DFT results

According to RPBE//rev-vdW-DF2, the surface step RhH(CO)$_{4}$* + O* → RhH(CO)$_{3}$* + CO$_{2}$* on the (111) face of rhodium (remark: this method puts whole depositions too far uphill; a bond is so stretched that an adsorbate may be little more than its pieces) has a ΔE of reaction with adsorbates at infinite separation of -0.70 eV.

At the HSE06-D3(BJ)//r2SCAN+rVV10 level, the reaction N-H* + MoCl5 → N-MoCl4* + HCl on NH$_{2}$-functionalized α-cristobalite SiO$_{2}$(101) (4.9 groups nm⁻²) (1.63 nm² supercell) (remark: not checked against measurements; the adsorbed by-product has given its proton to another atom; the slab has a lower form; the surface is metastable, as it has a lower form) shows a reaction energy before product desorption, relative to the separated reactants of -1.55 eV and a byproduct desorption energy, E$_{des}$ of 0.87 eV.

According to rev-vdW-DF2, the reaction Ir(acac)(CO)2* + H* → Ir(CO)2* + Hacac* on Ir(111) (Hacac: acetylacetone (enol), acac: acetylacetonate) (remark: this method puts whole depositions too far uphill) has a ΔE of reaction with adsorbates at infinite separation of 0.46 eV.

According to r2SCAN+rVV10//rev-vdW-DF2, the elementary step CCHCHCHC(C)CC* + * → CCHCHCHCC* + C2* on Mo(321) (remark: not checked against measurements) has a ΔE of reaction with adsorbates at infinite separation of -0.86 eV.